First-principles data

r²SCAN+rVV10//rev-vdW-DF2 predicts that SiH(CH3)3 adsorbed on Mo(110) (remark: the same calculation in rev-vdW-DF2 missed its lab check; some starts fell apart, so it may be short-lived) has an E_ads (negative if bound) of -0.55 eV and a formation energy referenced to gas-phase CH4, SiH4 and H2 of 0.19 eV.
RPBE//rev-vdW-DF2 predicts that W(110) with adsorbed CF4 (remark: the same calculation in rev-vdW-DF2 missed its lab check) has an E_ads (negative if bound) of 0.07 eV and a formation energy referenced to gas-phase HF, CH4 and H2 of 3.04 eV.